Simulation summary

Pd3Rh3SbBi5 in No. 8, +1.2% [010] uniaxial strain by PBE -> volume per atom 22.2 Å³ per atom
LuScSi2O7 in No. 5, (100) plane strained biaxially by +3.6%, remaining dimensions unchanged by optB88-vdW (remark: doubtful) -> directional harmonic mean hole mass ⟨1/m_h*⟩⁻¹ 3.528 m₀
ScAl2 in Fd-3m, on the lattice of YAl2 by LDA -> calculated bandgap 0.00 eV [experimental value: unstrained ScAl2 (C15 (Cu2Mg type), Fd-3m): band gap = 0 eV (a metal, no gap)]
Ti3Nb2Al3 in P63/mcm by PBEsol -> N(E) within ~0.4 eV of E_F 0.877 states/eV per atom
ordered Zr0.25Hf0.75O2 in No. 10 by LDA -> total (electronic + ionic) dielectric constant 26.6
AgBSi in No. 194, at 10 gigapascals by LDA -> N(E) within ~0.2 eV of E_F 0.145 states/eV per atom
WS2, 2D slab by PBE -> ionisation energy 5.71 eV
Sc2Ni2SnTe in No. 160 by PET-OMat-S (machine-learned potential) -> volume per atom 19.2 Å³ per atom
Cu2CdSnO4 in No. 107 by PBEsol -> N(E) within ~0.2 eV of E_F 0.391 states/eV per atom
Li2FeCoO4 in No. 10 by PBEsol (remark: doubtful) -> N(E) within ~0.2 eV of E_F 0.374 states/eV per atom, spin polarization near the Fermi level -4.63 %, energy per atom referenced to the C2/m structure 7.28 meV atom⁻¹
wurtzite BP in No. 186, (0001) plane strained biaxially by +1%, remaining dimensions unchanged by GFN1-xTB (tight binding) -> softest optical mode frequency at q = 0 (negative if unstable) 191.8 cm⁻¹
ordered SnS0.5Te0.25Se0.25 in No. 6, at 1.5 gigapascals by PBEsol -> a-axis length 4.421 Å, cell length b 4.095 Å, unit-cell parameter c 11.24 Å, crystal density 6.085 g/cc, mean nearest-neighbour distance 2.678 Å, shortest center-to-vertex distance in the Se coordination polyhedron 2.774 Å